Relaxed structures from a DFT study of the etch step *OH + *OH → *O + H2O(g) (H2O forming from OH and a neighbouring OH; once the site has reacted with 2 HF) on bare amorphous Al2O3

They can include metastable forms, forms that only their symmetry keeps from distorting, and reference structures, such as a clean host or a free molecule. Many lattices were held, and may come from another functional. Learned potentials proposed many of the starting structures, and made any amorphous part.

A slab (36 Al, 2 F, 8 H and 57 O atoms), relaxed in r2SCAN+rVV10 with the first 52 atoms held:
103
Lattice="10.3634 0 0 -0.0736 10.699 0 0 0 25" pbc="T T F"
H 0.559 4.656 6
H 9.607 0.713 6.199
H 5.632 10.403 6.731
O 0.467 5.129 6.829
O 9.748 10.666 6.761
H 9.216 6.821 7.071
O 5.081 10.394 7.52
H 5.85 3.325 7.611
H 1.074 0.032 7.696
O 8.667 6.339 7.703
O 9.895 2.857 7.856
O 7.309 9.059 7.923
O 7.394 1.112 8.008
O 5.21 2.731 8.013
O 2.407 3.369 8.13
Al 9.449 4.684 8.081
Al 1.776 5.05 8.104
O 2.843 6.349 8.106
Al 8.641 10.293 8.097
O 1.708 0.529 8.281
Al 1.059 2.227 8.485
Al 5.694 1.061 8.626
O 7.882 4.029 8.639
O 9.609 8.793 8.656
Al 8.473 2.212 8.85
Al 5.698 9.097 8.78
Al 8.071 7.672 8.858
O 3.776 9.044 9.201
Al 3.864 3.176 9.336
O 0.419 4.942 9.326
O 9.387 0.712 9.424
Al 3.141 7.388 9.432
O 4.031 1.361 9.509
O 6.329 7.542 9.528
Al 2.936 10.63 9.5
O 5.972 10.427 9.972
Al 6.879 4.149 10.114
O 0.801 2.328 10.245
O 5.134 4.168 10.174
Al 10.305 8.272 10.16
O 1.593 7.613 10.329
O 9.011 7.104 10.36
O 7.605 2.534 10.503
O 2.728 4.054 10.619
Al 0.226 0.58 10.739
O 4.096 6.629 10.674
Al 0.954 4.024 10.781
O 1.936 10.629 10.955
O 7.274 5.504 11.122
Al 5.875 6.843 11.183
O 9.971 9.604 11.252
Al 4.009 4.947 11.604
Al 5.825 10.161 11.684
Al 8.938 6.033 11.77
O 10.152 4.632 11.933
Al 8.095 1.871 12.021
Al 1.821 7.178 12.062
O 6.219 8.429 12.136
O 9.772 1.389 12.163
O 7.22 0.397 12.469
O 0.063 7.296 12.486
O 2.445 5.624 12.624
O 5.216 5.963 12.643
O 4.34 10.543 12.598
Al 2.433 10.373 12.718
O 4.545 3.488 12.761
Al 10.057 8.978 12.913
O 2.511 8.499 12.984
O 2.171 1.471 13.334
O 7.56 2.833 13.441
O 8.553 5.639 13.528
O 0.739 10.225 13.557
Al 0.348 1.283 13.71
Al 10.033 4.627 13.725
Al 3.396 2.606 13.828
Al 6.815 8.401 13.795
O 8.49 8.998 13.751
Al 5.875 3.171 13.977
Al 7.839 10.637 14.08
O 10.221 2.978 14.265
Al 4.811 0.031 14.388
Al 2.4 5.377 14.399
Al 5.11 6.05 14.356
O 4.858 1.777 14.539
O 6.31 9.925 14.622
O 9.161 0.883 14.77
O 0.699 5.578 14.77
O 6.477 7.088 14.835
Al 2.663 8.345 14.814
O 2.921 3.856 14.881
O 6.096 4.668 14.92
O 3.54 6.683 14.908
Al 8.58 2.578 14.997
Al 7.656 5.686 15.058
O 3.473 9.833 15.069
O 1.2 8.062 15.664
F 7.172 2.08 15.844
O 8.599 4.268 15.801
O 8.803 6.845 16.002
Al 0.261 6.716 16.068
H 8.426 7.706 16.205
H 9.21 4.445 16.535
F 0.401 5.804 17.463

A slab (36 Al, 2 F, 8 H and 57 O atoms), relaxed in r2SCAN+rVV10 with the first 52 atoms held:
103
Lattice="10.3634 0 0 -0.0736 10.699 0 0 0 25" pbc="T T F"
H 0.559 4.656 6
H 9.607 0.713 6.199
H 5.632 10.403 6.731
O 0.467 5.129 6.829
O 9.748 10.666 6.761
H 9.216 6.821 7.071
O 5.081 10.394 7.52
H 5.85 3.325 7.611
H 1.074 0.032 7.696
O 8.667 6.339 7.703
O 9.895 2.857 7.856
O 7.309 9.059 7.923
O 7.394 1.112 8.008
O 5.21 2.731 8.013
O 2.407 3.369 8.13
Al 9.449 4.684 8.081
Al 1.776 5.05 8.104
O 2.843 6.349 8.106
Al 8.641 10.293 8.097
O 1.708 0.529 8.281
Al 1.059 2.227 8.485
Al 5.694 1.061 8.626
O 7.882 4.029 8.639
O 9.609 8.793 8.656
Al 8.473 2.212 8.85
Al 5.698 9.097 8.78
Al 8.071 7.672 8.858
O 3.776 9.044 9.201
Al 3.864 3.176 9.336
O 0.419 4.942 9.326
O 9.387 0.712 9.424
Al 3.141 7.388 9.432
O 4.031 1.361 9.509
O 6.329 7.542 9.528
Al 2.936 10.63 9.5
O 5.972 10.427 9.972
Al 6.879 4.149 10.114
O 0.801 2.328 10.245
O 5.134 4.168 10.174
Al 10.305 8.272 10.16
O 1.593 7.613 10.329
O 9.011 7.104 10.36
O 7.605 2.534 10.503
O 2.728 4.054 10.619
Al 0.226 0.58 10.739
O 4.096 6.629 10.674
Al 0.954 4.024 10.781
O 1.936 10.629 10.955
O 7.274 5.504 11.122
Al 5.875 6.843 11.183
O 9.971 9.604 11.252
Al 4.009 4.947 11.604
Al 8.97 6.019 11.743
Al 5.859 10.143 11.684
Al 8.118 1.856 12.011
O 10.154 4.631 12.007
Al 1.866 7.197 12.056
O 6.264 8.412 12.148
O 9.789 1.375 12.161
O 7.276 0.352 12.463
O 0.131 7.328 12.48
O 2.473 5.637 12.616
O 5.217 5.967 12.648
O 4.378 10.534 12.595
O 4.535 3.455 12.722
Al 2.457 10.385 12.697
Al 10.097 8.983 12.904
O 2.579 8.519 12.97
O 2.209 1.446 13.324
O 7.557 2.81 13.412
O 8.537 5.903 13.464
O 0.765 10.227 13.554
Al 0.374 1.294 13.706
Al 3.404 2.596 13.824
Al 6.846 8.348 13.81
Al 5.87 3.12 13.906
Al 9.906 4.663 13.919
O 8.554 8.952 13.858
Al 7.872 10.632 14.089
O 10.308 2.962 14.244
Al 4.855 0.014 14.38
Al 2.38 5.359 14.367
Al 5.053 6.041 14.356
O 4.882 1.758 14.529
O 6.354 9.891 14.617
O 9.171 0.901 14.768
Al 7.524 5.51 14.834
O 0.723 5.634 14.836
Al 2.726 8.364 14.792
O 2.942 3.86 14.865
O 5.983 4.607 14.861
O 3.513 6.675 14.916
O 6.483 7.024 14.862
Al 8.642 2.641 15.012
O 3.565 9.81 15.114
H 8.901 8.072 15.303
O 8.714 4.401 15.416
O 1.269 8.158 15.652
F 7.267 2.185 15.924
O 8.988 7.337 15.978
Al 0.436 6.784 16.133
H 8.624 7.637 16.824
F 0.342 6.222 17.681

A slab (36 Al, 2 F, 6 H and 56 O atoms), relaxed in r2SCAN+rVV10 with the first 52 atoms held:
100
Lattice="10.3634 0 0 -0.0736 10.699 0 0 0 25" pbc="T T F"
H 0.559 4.656 6
H 9.607 0.713 6.199
H 5.632 10.403 6.731
O 0.467 5.129 6.829
O 9.748 10.666 6.761
H 9.216 6.821 7.071
O 5.081 10.394 7.52
H 5.85 3.325 7.611
H 1.074 0.032 7.696
O 8.667 6.339 7.703
O 9.895 2.857 7.856
O 7.309 9.059 7.923
O 7.394 1.112 8.008
O 5.21 2.731 8.013
O 2.407 3.369 8.13
Al 9.449 4.684 8.081
Al 1.776 5.05 8.104
O 2.843 6.349 8.106
Al 8.641 10.293 8.097
O 1.708 0.529 8.281
Al 1.059 2.227 8.485
Al 5.694 1.061 8.626
O 7.882 4.029 8.639
O 9.609 8.793 8.656
Al 8.473 2.212 8.85
Al 5.698 9.097 8.78
Al 8.071 7.672 8.858
O 3.776 9.044 9.201
Al 3.864 3.176 9.336
O 0.419 4.942 9.326
O 9.387 0.712 9.424
Al 3.141 7.388 9.432
O 4.031 1.361 9.509
O 6.329 7.542 9.528
Al 2.936 10.63 9.5
O 5.972 10.427 9.972
Al 6.879 4.149 10.114
O 0.801 2.328 10.245
O 5.134 4.168 10.174
Al 10.305 8.272 10.16
O 1.593 7.613 10.329
O 9.011 7.104 10.36
O 7.605 2.534 10.503
O 2.728 4.054 10.619
Al 0.226 0.58 10.739
O 4.096 6.629 10.674
Al 0.954 4.024 10.781
O 1.936 10.629 10.955
O 7.274 5.504 11.122
Al 5.875 6.843 11.183
O 9.971 9.604 11.252
Al 4.009 4.947 11.604
Al 5.886 10.116 11.677
Al 8.966 6.04 11.767
Al 8.095 1.835 12
O 10.154 4.613 12.002
Al 1.823 7.173 12.044
O 6.284 8.394 12.146
O 9.776 1.384 12.173
O 7.245 0.374 12.484
O 0.09 7.325 12.469
O 4.396 10.545 12.538
O 2.454 5.631 12.625
O 4.577 3.471 12.674
O 5.205 5.959 12.657
Al 2.519 10.367 12.691
O 2.532 8.525 12.899
Al 10.11 9.002 12.955
O 2.334 1.512 13.209
O 7.583 2.817 13.417
Al 0.588 1.387 13.516
O 8.536 5.822 13.487
O 0.764 10.334 13.538
Al 3.495 2.639 13.816
Al 5.91 3.247 13.826
Al 6.895 8.341 13.817
O 8.535 9.047 13.791
Al 9.917 4.648 13.879
Al 7.782 10.623 14.143
O -0.012 2.889 14.202
Al 4.833 0.039 14.318
Al 2.384 5.397 14.397
Al 5.088 6.069 14.376
O 4.994 1.801 14.5
O 6.258 9.848 14.592
Al 2.629 8.391 14.718
O 3.025 3.903 14.845
O 0.709 5.555 14.846
Al 8.723 2.649 14.887
O 6.065 4.646 14.892
O 3.508 6.741 14.899
O 6.482 7.056 14.871
O 3.378 9.938 14.91
Al 7.653 5.642 15.019
O 8.644 0.986 15.185
O 1.041 8.156 15.32
O 8.684 4.267 15.443
F 8.823 6.794 15.945
Al 0.234 6.826 16.014
F 0.591 6.427 17.575

A slab (36 Al, 2 F, 6 H and 56 O atoms), relaxed in r2SCAN+rVV10 with the first 52 atoms held:
100
Lattice="10.3634 0 0 -0.0736 10.699 0 0 0 25" pbc="T T F"
H 0.559 4.656 6
H 9.607 0.713 6.199
H 5.632 10.403 6.731
O 0.467 5.129 6.829
O 9.748 10.666 6.761
H 9.216 6.821 7.071
O 5.081 10.394 7.52
H 5.85 3.325 7.611
H 1.074 0.032 7.696
O 8.667 6.339 7.703
O 9.895 2.857 7.856
O 7.309 9.059 7.923
O 7.394 1.112 8.008
O 5.21 2.731 8.013
O 2.407 3.369 8.13
Al 9.449 4.684 8.081
Al 1.776 5.05 8.104
O 2.843 6.349 8.106
Al 8.641 10.293 8.097
O 1.708 0.529 8.281
Al 1.059 2.227 8.485
Al 5.694 1.061 8.626
O 7.882 4.029 8.639
O 9.609 8.793 8.656
Al 8.473 2.212 8.85
Al 5.698 9.097 8.78
Al 8.071 7.672 8.858
O 3.776 9.044 9.201
Al 3.864 3.176 9.336
O 0.419 4.942 9.326
O 9.387 0.712 9.424
Al 3.141 7.388 9.432
O 4.031 1.361 9.509
O 6.329 7.542 9.528
Al 2.936 10.63 9.5
O 5.972 10.427 9.972
Al 6.879 4.149 10.114
O 0.801 2.328 10.245
O 5.134 4.168 10.174
Al 10.305 8.272 10.16
O 1.593 7.613 10.329
O 9.011 7.104 10.36
O 7.605 2.534 10.503
O 2.728 4.054 10.619
Al 0.226 0.58 10.739
O 4.096 6.629 10.674
Al 0.954 4.024 10.781
O 1.936 10.629 10.955
O 7.274 5.504 11.122
Al 5.875 6.843 11.183
O 9.971 9.604 11.252
Al 4.009 4.947 11.604
Al 8.903 5.972 11.717
Al 5.889 10.139 11.691
Al 8.124 1.831 12.001
O 10.084 4.601 11.968
Al 1.952 7.233 12.054
O 6.284 8.406 12.142
O 9.805 1.376 12.15
O 7.313 0.328 12.459
O 2.475 5.647 12.601
O 5.216 5.973 12.64
O 4.427 10.588 12.591
O 4.594 3.481 12.731
O 0.216 7.411 12.684
Al 2.541 10.438 12.677
O 2.689 8.573 12.877
Al 10.135 9.119 12.909
O 2.269 1.515 13.275
O 7.59 2.798 13.385
O 8.657 6.028 13.506
O 0.864 10.296 13.5
Al 0.441 1.297 13.674
Al 3.457 2.642 13.833
Al 6.876 8.358 13.817
O 8.586 8.956 13.792
Al 5.926 3.162 13.947
Al 9.88 4.498 13.859
Al 7.884 10.61 14.111
O 0.003 2.887 14.256
Al 4.857 0.035 14.396
Al 2.366 5.395 14.388
Al 5.066 6.052 14.361
O 4.91 1.786 14.546
Al 10.175 7.059 14.611
O 6.351 9.897 14.61
O 9.22 0.851 14.744
O 0.669 5.54 14.655
Al 2.649 8.393 14.708
O 6.458 7.063 14.849
O 3.017 3.924 14.869
O 6.07 4.663 14.883
O 3.492 6.731 14.888
Al 8.656 2.557 14.993
Al 7.628 5.646 15.004
O 3.488 9.852 15.054
O 1 8.148 15.16
O 8.699 4.298 15.301
F 8.85 6.862 15.797
F 7.256 2.076 15.853
